Computed values

formula  symmetry  functional  bulk modulus B0 [GPa]
KAg23Ni7InF48  P-1  r2SCAN+U  69
zirconium nitride Zr2N  I41/amd  r2SCAN+rVV10  173
post-perovskite RhCaO3  -  r²SCAN  175
Ti3Ru2Pd2  I4/mmm  r²SCAN  203
barium zirconium tantalum oxide Ba2ZrTaO6  Fm-3m  r²SCAN  177
Ca2NiAu intermetallic  Pmma  r²SCAN  50
barium bismuth iodide Ba5BiI5  C2/m  r2SCAN+rVV10  20
SrCu3Al2 intermetallic  Cmmm  r²SCAN  85
W4SiTe8  F-43m  r2SCAN+rVV10  78
tantalum iridium gallium antimonide Ta2Ir2GaSb  I-42d  r2SCAN+rVV10  207
Y4GaO10As  Cc  r²SCAN  78
sodium molybdenum oxide Na2MoO3  P-1  r2SCAN+U  98
Pb7LaGdTh7Cl48  P1  r2SCAN+rVV10  25
calcium titanium oxide CaTi2O5  Pmmn  r²SCAN  73
Pd15ZnBi4 intermetallic  P4/mmm  r²SCAN  146
Ca3Ru2O7  Cmc21  r2SCAN+rVV10  169